Computed values

| Compound | Symmetry | Method | Remark | Energy of mixing from Ga2Se5 and Ga2S5 in the I4/m structure [meV/atom] |
|---|---|---|---|---|
| Ga2Se2S3 | Cm | PET-MAD-S 1.6 (machine-learned potential) | doubtful: the cell and its end members may not have kept one structure | -56.72 |